cubic Au1 Ba1 Sb1 Sr1 (No. 216) by r2SCAN+rVV10 -> distance to the convex hull 29 meV/atom, cohesive energy of the solid 3.76 eV atom⁻¹, volumetric mass density 6.98 g/cm³, formation energy with SOC -1.046 eV atom⁻¹